First-principles data

Ni substituting for Al at the Σ5 (310)[001] symmetric tilt grain boundary in RhAl with the CsCl structure, 0.84 nm² per solute atom; RPBE (remark: not checked against measurements); segregation energy at the most stable site, relative to a substitutional site in bulk RhAl (negative = favorable segregation): -0.32 eV